Simulation summary

tetragonal GaAl2Sb3 in I-4m2, #119, Sb-site Se (Se(Sb)) (next to 4 Al), 1 in 15 by DFT (r2SCAN) → unit-cell edge length a 4.352 Å, cell parameter along the c axis 18.44 Å, mean dopant–neighbour distance over the 4 closest atoms 2.607 Å, per-atom volume change ΔV/V0 -0.776 %
trigonal TaWS3Se in P3m1, #156 by PBE+D3(BJ) → unit-cell edge length a 3.256 Å, cell parameter along the c axis 12.24 Å
orthorhombic ordered Ta0.5Nb0.5P in Imm2, #44, under -2% of biaxial strain in the (001) plane ({001} on the underlying tetragonal axes) by DFT (PBE) → unit-cell edge length a 3.265 Å, lattice constant b 3.280 Å, cell parameter along the c axis 11.67 Å
orthorhombic AlB3P2Sb2 in Cmm2, #35 by DFT (r2SCAN) → unit-cell edge length a 7.166 Å, lattice constant b 7.327 Å, cell parameter along the c axis 5.196 Å
Au3Cu in Pm-3m, Zn substituting for Cu, 1 in 8 by DFT (r2SCAN) → unit-cell edge length a 4.020 Å, mean dopant–neighbour distance over the 12 closest atoms 2.852 Å, per-atom volume change ΔV/V0 0.406 %
Ge2SiN4 in Cc by DFT (PBEsol) → unit-cell edge length a 6.728 Å, lattice constant b 9.450 Å, cell parameter along the c axis 5.788 Å
rhombohedral Mg2AsI in R3m, #160 by DFT (PBE) → unit-cell edge length a 4.461 Å, cell parameter along the c axis 23.03 Å, mass density 3.144 g cm⁻³, average nearest-neighbor distance ⟨dNN⟩ 2.631 Å, shortest interatomic distance 2.488 Å
Al2AsSb in P3m1 by DFT (PBE) → unit-cell edge length a 4.216 Å, cell parameter along the c axis 6.942 Å
monoclinic ordered CdS0.2Te0.8 in Cm, #8, Cd-site Sb (Sb(Cd)) (site 4 of 5), 1 in 15 by DFT (PBE) → unit-cell edge length a 7.972 Å, lattice constant b 4.578 Å, cell parameter along the c axis 19.26 Å, mean dopant–neighbour distance over the 4 closest atoms 3.043 Å, per-atom volume change ΔV/V0 1.686 %
triclinic Co3Ni2Si10 in P-1, #2, Ni-site Cu (Cu(Ni)), 1 in 4 by DFT-LDA → unit-cell edge length a 3.748 Å, lattice constant b 6.505 Å, cell parameter along the c axis 8.375 Å, mean dopant–neighbour distance over the 8 closest atoms 2.354 Å, per-atom volume change ΔV/V0 0.769 %
TaMoSe4, two-dimensional crystal by DFT (PBEsol) → unit-cell edge length a 3.348 Å, lattice constant b 5.812 Å, average nearest-neighbor distance ⟨dNN⟩ 2.541 Å, thickness between the outermost atoms 3.338 Å, avg. distance from Ta to its 6 NNs 2.564 Å
2H-ScCuO2, O-site P (P(O)), 25% P by DFT (PBEsol) → unit-cell edge length a 3.218 Å, cell parameter along the c axis 12.39 Å, average distance from the dopant site to its nearest neighbor 2.121 Å, per-atom volume change ΔV/V0 10.81 %
wulfenite (PbMoO4) in I41/a, Nb substituting for Mo, 1 in 4 by DFT (r2SCAN) → unit-cell edge length a 5.424 Å, cell parameter along the c axis 11.85 Å, mean dopant–neighbour distance over the 4 closest atoms 1.867 Å, per-atom volume change ΔV/V0 -2.896 %
hexagonal BaCu in P63/mmc, #194, Cu-site Pd (Pd(Cu)) (site 2 of 2), 25% Pd by DFT (PBE) → unit-cell edge length a 4.526 Å, mean dopant–neighbour distance over the 3 closest atoms 2.613 Å, per-atom volume change ΔV/V0 1.690 %
orthorhombic GeSi2O6 in C222, #21 by DFT (PBEsol) → unit-cell edge length a 5.143 Å, lattice constant b 9.049 Å, cell parameter along the c axis 5.669 Å, mass density 2.830 g cm⁻³, average nearest-neighbor distance ⟨dNN⟩ 1.630 Å, avg. distance from Si to its 4 NNs 1.618 Å
sodalite-type Ca4Al6O13, O-site N (N(O)) (3-fold site), 7.69% N by DFT (PBEsol) → unit-cell edge length a 8.803 Å, mean dopant–neighbour distance over the 2 closest atoms 1.867 Å, per-atom volume change ΔV/V0 0.302 %